Relaxed structures from a DFT study of Ca on Al's site next to Mg on Al's site in Al2O3 (R-3c)

They can include metastable forms, forms that only their symmetry keeps from distorting, and reference structures, such as a clean host or a free molecule. Many lattices were held, and may come from another functional. Learned potentials proposed many of the starting structures, and made any amorphous part.

A supercell with the defect (74 Al, 1 Ca, 1 Mg and 114 O atoms, charge -1, net moment 1 μB), relaxed in HSE06:
190
Lattice="4.7596 10.9917 -4.3321 7.1393 -9.6178 -4.3321 -11.8989 -1.374 -4.3321" pbc="T T T"
Al -0.007 0.002 -11.074
Al -0.01 -2.737 -10.58
Al -2.381 1.365 -10.594
Al 2.373 1.373 -10.59
O -0.918 -4.133 -9.771
O -3.104 -2.855 -9.756
O 1.654 -2.86 -9.751
O -0.729 -1.248 -9.759
O -3.315 0 -9.771
O 1.462 0.001 -9.755
O 6.222 0.006 -9.763
O -0.713 1.288 -9.788
O -3.108 2.863 -9.766
O -0.928 4.128 -9.756
O -3.112 -5.376 -9.748
O 4.032 -1.262 -9.75
O 4.022 1.261 -9.744
O 1.651 2.851 -9.747
O -3.126 5.376 -9.744
Al -4.753 -5.485 -8.895
Al -0.01 -5.484 -8.903
Al 2.38 -1.371 -8.901
Al 7.137 -1.369 -8.905
Al -4.762 2.748 -8.933
Al 4.744 2.749 -8.896
Al -0.002 2.755 -8.918
Al -2.411 6.867 -8.903
Al -2.384 -1.365 -8.833
Al -4.761 -8.236 -8.423
Al -2.374 -4.104 -8.424
Al 2.381 -4.122 -8.424
Al -4.77 0.001 -8.446
Al -0.001 0.011 -8.439
Al 4.76 0.005 -8.423
Al 9.525 0 -8.425
Al -2.39 4.139 -8.441
Al 2.371 4.107 -8.422
Al -4.771 8.25 -8.418
O -3.92 -1.393 -7.663
O -1.653 -0.007 -7.686
O -3.843 -9.618 -7.592
O -6.413 -8.356 -7.595
O -1.674 -8.352 -7.577
O -4.033 -6.761 -7.574
O 0.699 -6.744 -7.573
O -6.222 -5.499 -7.586
O -1.471 -5.492 -7.578
O 3.302 -5.495 -7.586
O -4.041 -4.247 -7.592
O 0.735 -4.238 -7.587
O 5.496 -4.184 -7.581
O -1.594 -2.664 -7.648
O -6.421 -2.631 -7.581
O 3.123 -2.635 -7.595
O 7.872 -2.625 -7.584
O 0.945 -1.368 -7.597
O 5.687 -1.361 -7.589
O 10.44 -1.374 -7.584
O -6.421 -0.095 -7.586
O 3.12 -0.112 -7.582
O 7.869 -0.107 -7.598
O -4.054 1.521 -7.637
O 0.748 1.494 -7.604
O 5.484 1.49 -7.587
O 10.247 1.489 -7.595
O 3.301 2.746 -7.58
O 8.061 2.746 -7.59
O -6.246 2.753 -7.59
O -1.448 2.789 -7.61
O -4.05 4.026 -7.603
O 0.729 4.007 -7.575
O 5.478 4.017 -7.572
O -6.416 5.609 -7.587
O -1.665 5.606 -7.572
O 3.102 5.593 -7.577
O -3.843 6.875 -7.575
O -6.413 8.132 -7.577
O -1.658 8.133 -7.577
O -4.041 9.73 -7.576
O 0.904 6.843 -7.533
Al -4.76 -2.754 -6.757
Al 0.007 -2.74 -6.751
Al -2.355 1.433 -6.813
Al -7.137 -6.874 -6.748
Al -2.394 -6.864 -6.732
Al 2.352 -6.851 -6.722
Al 4.766 -2.728 -6.737
Al 9.52 -2.738 -6.732
Al -7.167 1.377 -6.737
Al 2.386 1.366 -6.74
Al 7.138 1.374 -6.746
Al -4.77 5.5 -6.739
Al -0.013 5.48 -6.726
Al 4.754 5.499 -6.738
Al -2.395 9.612 -6.736
Al -4.773 -5.483 -6.251
Al -0.013 -5.486 -6.257
Al -7.129 -1.361 -6.26
Al 2.381 -1.389 -6.252
Al 7.149 -1.362 -6.252
Al 0.013 2.732 -6.26
Al -9.532 2.765 -6.256
Al -4.825 2.751 -6.308
Al 4.757 2.754 -6.259
Al -2.38 6.866 -6.255
Al 2.364 6.861 -6.26
Al 7.134 6.87 -6.259
Al 2.369 -9.585 -6.234
Al 4.784 -5.488 -6.238
Ca -2.407 -1.282 -5.953
O -0.892 1.346 -5.484
O -3.151 2.699 -5.527
O 4.036 -9.73 -5.429
O 1.624 -8.127 -5.373
O 6.406 -8.139 -5.441
O -0.93 -6.87 -5.411
O 3.837 -6.866 -5.414
O -3.121 -5.646 -5.404
O 1.647 -5.615 -5.413
O 6.427 -5.596 -5.388
O -5.58 -4.037 -5.429
O -0.731 -4.012 -5.415
O 4.056 -4.015 -5.411
O -3.457 -2.984 -5.375
O 1.547 -2.812 -5.432
O -8.065 -2.733 -5.406
O 6.223 -2.734 -5.412
O -10.249 -1.485 -5.402
O -5.477 -1.452 -5.416
O -0.426 -1.513 -5.373
O 4.037 -1.486 -5.417
O -7.89 0.116 -5.418
O 1.701 0.127 -5.413
O 6.385 0.123 -5.45
O -3.342 0.55 -5.429
O -10.444 1.377 -5.418
O -5.761 1.418 -5.412
O 3.848 1.387 -5.414
O 1.658 2.641 -5.416
O 6.4 2.645 -5.434
O -7.903 2.652 -5.409
O -5.502 4.236 -5.426
O -0.731 4.229 -5.415
O 4.023 4.237 -5.415
O -3.301 5.483 -5.414
O 1.453 5.491 -5.401
O 6.208 5.496 -5.42
O -0.735 6.758 -5.408
O 4.023 6.76 -5.422
O 6.421 8.347 -5.395
O 1.646 8.358 -5.427
O 3.84 9.6 -5.398
Al 4.763 -8.242 -4.579
Al -2.384 -4.169 -4.561
Al 2.412 -4.145 -4.574
Al -9.534 -0.003 -4.573
Al 0.052 0.023 -4.57
Al 4.761 0.003 -4.576
Al 2.377 4.124 -4.568
Al 4.762 8.238 -4.565
Al -4.87 0.078 -4.505
Al -2.353 4.151 -4.52
Al 2.37 -6.88 -4.087
Al -4.777 -2.789 -4.099
Al 0.062 -2.739 -4.09
Al 4.766 -2.746 -4.089
Al -7.188 1.403 -4.088
Al 2.396 1.379 -4.095
Al 0.008 5.509 -4.082
Al 4.747 5.502 -4.096
Mg -2.353 1.395 -3.924
O 3.109 -5.393 -3.253
O -1.651 -2.873 -3.277
O -4.003 -1.244 -3.32
O -1.381 -0.13 -3.259
O 0.736 1.27 -3.257
O 3.103 5.391 -3.253
O 0.933 -4.129 -3.243
O 3.13 -2.871 -3.232
O 0.803 -1.28 -3.203
O -6.279 0 -3.247
O 3.313 0.008 -3.245
O -4.171 1.269 -3.169
O 3.099 2.867 -3.25
O -1.601 2.993 -3.208
O 0.93 4.135 -3.242
Al -2.371 -1.395 -2.407
Al 2.414 -1.377 -2.391
Al 0.013 2.758 -2.4
Al 0.009 -0.037 -1.937
